Measurements on IrNb (phase not stated) find a band gap of 0 eV (a metal, no gap). We ran DFT-HSE06 on IrNb (Cmcm) and found that its calculated band gap Eg is 0.00 eV.

We ran M05-2X on PdRb₂H₆ (Fm3̄m) (+0.8% uniaxial strain along [110]) and found that its calculated band gap Eg is 6.67 eV.

We ran DFT-PBEsol on ZnNaAsO₄ (I4̄) and found that its calculated band gap Eg is 2.99 eV.

We ran HSE06+D3(BJ) on ZrPt2S2Se4 (Cm) and found that its calculated band gap Eg is 1.19 eV.

When NaNbF6 (Fm-3m) is calculated with RS-DDH, the calculated band gap Eg is 11.24 eV.

We ran DFT-HSE06 on CaAg4P2 (Cmmm) (at 10 GPa) and found that its calculated band gap Eg is 0.00 eV.

We ran DFT-r2SCAN on Cd3Zn4S6Se (R3m) and found that its calculated band gap Eg is 1.66 eV.

We ran DFT-r2SCAN on HgPb₂STe₂ (Imm2) and found that its calculated band gap Eg is 0.00 eV.

We ran DFT-PBEsol on AuFeSc₂C (P4/mmm) (at 4 GPa) and found that its calculated band gap Eg is 0.00 eV.

When KZrTe2 (R3m) is calculated with r2SCAN+SOC, the calculated band gap Eg is 0.00 eV.

We ran rev-vdW-DF2 on Nb7Ta (I4/mmm) and found that its calculated band gap Eg is 0.00 eV.

We ran DFT-HSE06 on Cd₆SeS₃Te₂ (C2) and found that its calculated band gap Eg is 1.39 eV.

When LiRbSe (P4/nmm) is calculated with GW (G0W0 from PBE), the calculated band gap Eg is 3.99 eV.

When ordered Si₀.₅Ge₀.₅O₂ (I4̄) is calculated with HISS, the calculated band gap Eg is 7.92 eV.

We ran DFT (LDA) on CsSbCl₆ (R3̄) (-1.2% biaxial strain in the (0001) plane) and found that its calculated band gap Eg is 1.38 eV.

We ran DFT-r2SCAN on Sn₂CdPbSe₄ (C2/m) (+3% biaxial strain in the (010) plane) and found that its calculated band gap Eg is 0.49 eV.

We ran AM05 on ordered ScP₀.₂₅As₀.₇₅ (Cmmm) (+3% uniaxial strain along [010]) and found that its calculated band gap Eg is 0.00 eV.

As measured, unstrained BP (zinc blende, F-43m) has a band gap of 2.0 eV. We ran CAM-B3LYP on wurtzite BP (P63mc) (-1.6% uniaxial strain along [0001]) and found that its calculated band gap Eg is 4.72 eV.

When tetragonal MoSrO₄ is calculated with mBJ, the calculated band gap Eg is 4.37 eV.

When K₂GeAs₂ (Ibam) is calculated with rev-vdW-DF2, the calculated band gap Eg is 0.72 eV.

We ran DFT-HSE06 on YZrSb2 (C2/m) and found that its calculated band gap Eg is 0.00 eV.

When Tl₂O₂ClI (Pmm2) (+3.6% biaxial strain in the (001) plane) is calculated with r2SCAN+D3(BJ) (remark: doubtful: the gap is so narrow that the bands may be crossed or inverted), the calculated band gap Eg is 0.13 eV.

We ran r2SCAN0 on SnGa₄Sb₂S (I4̄2m) and found that its calculated band gap Eg is 1.45 eV.

We ran DFT-HSE06 on AgCd₃Ba₂ (R3̄m) and found that its calculated band gap Eg is 0.00 eV.